{"formula": "BN", "sg": "F-43m", "case": "C on B's site next to a vacancy of B, charge -1, spin 1/2, about Cs symmetry, nucleus: B with 4 N at 1.51 to 1.59 Å, 1.51 Å from the atom with the most spin", "xc": "HSE", "remark": "in a test radical the isotropic part was over 25% off the all-electron value", "principal ¹¹B hyperfine coupling constant of smallest magnitude [MHz]": -13.9, "middle ¹¹B hyperfine tensor eigenvalue (ordered by magnitude) [MHz]": -21.9, "boron-11 HFC principal value (largest in magnitude) [MHz]": -22.6, "core polarisation term of the ¹¹B isotropic HFCC [MHz]": 2.22}